Computed values

formula & space group & theory & formation enthalpy [eV per atom] \\
\hline
Ac3Cu2AlO9 & P-3m1 & r²SCAN & -2.69 \\
Li2MnCl4 & #74 & r2SCAN+U & -1.88 \\
LaNi8P5 & #59 & r²SCAN & -0.70 \\
IrTeSe2 & P1 & r²SCAN & -0.23 \\
Gd2Pd2Pb & P4/mbm & r²SCAN & -0.85 \\
Cs2Ce2SeS3 & #156 & r2SCAN+rVV10 & -2.10 \\
RbBrF2 & #194 & r²SCAN & -1.87 \\
Ag3PuI2F6 & C2/m & r²SCAN & -2.01 \\